Computed values

- Rb3SbF6 (R3, no. 146), Sn-on-Sb substitution (SnSb), 1/4 substitution: r²SCAN net spin magnetization integrated over the cell 1 Bohr magnetons, largest atomic spin magnetic moment 0.214 Bohr magnetons
- strontium dioxide (Cmcm, no. 63), Sc-on-Sr substitution (ScSr), 1/16 substitution: TASK net spin magnetization integrated over the cell 1 Bohr magnetons, largest atomic spin magnetic moment 0.603 Bohr magnetons
- Rh2Pd13 (P-1, no. 2), Cu-on-Rh substitution (CuRh), 1/4 substitution: GGA-PBEsol (remark: doubtful) net spin magnetization integrated over the cell 0.000 Bohr magnetons, largest atomic spin magnetic moment 0.000 Bohr magnetons
- Ga2GeO5 (Pnnm), Be substituting for Ga (6-fold site), 1 in 8: r²SCAN net spin magnetization integrated over the cell 1 Bohr magnetons, largest atomic spin magnetic moment 0.711 Bohr magnetons
- GaAl6PAs6 (R3m, no. 160), neutral As vacancy (VAs) (site 2 of 6), calculated in a cell of 42 atoms: r²SCAN (remark: doubtful) net spin magnetization integrated over the cell 1 Bohr magnetons
- Ti5Te4 (I4/m, no. 87), Mn-on-Ti substitution (MnTi) (12-fold site), with 10% manganese: GGA-PBEsol (remark: doubtful) net spin magnetization integrated over the cell 1.889 Bohr magnetons
- W3MoS4Se2Te2 (P3m1, no. 156), neutral Mo vacancy (VMo), calculated in a cell of 48 atoms: GGA-PBEsol net spin magnetization integrated over the cell 0.000 Bohr magnetons, largest atomic spin magnetic moment 0.000 Bohr magnetons
- Ga5Al2P7 (R3m), neutral Li interstitial, 42-atom cell: HSE (remark: doubtful) net spin magnetization integrated over the cell 0.500 Bohr magnetons, largest atomic spin magnetic moment 0.011 Bohr magnetons
- InAl6N7 (Imm2, no. 44), Mg-on-Al substitution (MgAl) (site 2 of 3), with 8.33% magnesium: vdW-DF2 (remark: doubtful: the moment doesn't fit the electron count, so bands are partly filled on this k-mesh) net spin magnetization integrated over the cell 0.897 Bohr magnetons, largest atomic spin magnetic moment 0.147 Bohr magnetons
- SrSnF6 (P312, no. 149), neutral F vacancy (VF), calculated in a cell of 24 atoms: TPSS net spin magnetization integrated over the cell 1 Bohr magnetons, largest atomic spin magnetic moment 0.433 Bohr magnetons
- MgLa2MnO6 (R-3, no. 148), Ca-on-Mg substitution (CaMg), 1/4 substitution: GGA-PBEsol net spin magnetization integrated over the cell 12 Bohr magnetons, largest atomic spin magnetic moment 2.457 Bohr magnetons
- MgVO2 (C2/m, no. 12), Sr-on-Mg substitution (Sr(Mg)), 1/8 substitution: vdW-DF-C09 net spin magnetization integrated over the cell 0.000 Bohr magnetons, largest atomic spin magnetic moment 2.256 Bohr magnetons
- LiFeO3 (P1), Co substituting for Fe (site 2 of 2), 1 in 6: r²SCAN (remark: not the ground state) net spin magnetization integrated over the cell 17 Bohr magnetons, largest atomic spin magnetic moment 2.331 Bohr magnetons
- copper metagermanate, neutral O vacancy (VO) (site 2 of 3) in a sheet, calculated in a cell of 30 atoms: r²SCAN (remark: not the ground state) net spin magnetization integrated over the cell 6 Bohr magnetons, largest atomic spin magnetic moment 0.687 Bohr magnetons
- Na2HgBr4 (Cmmm), neutral Hg-on-Na antisite, 28-atom cell: r2SCAN+D3(BJ)-ATM net spin magnetization integrated over the cell 1 Bohr magnetons, largest atomic spin magnetic moment 0.449 Bohr magnetons
- KGdTe2 (R-3m), neutral K vacancy, 28-atom cell: GGA-PBEsol (remark: doubtful) net spin magnetization integrated over the cell 48.49 Bohr magnetons, largest atomic spin magnetic moment 6.956 Bohr magnetons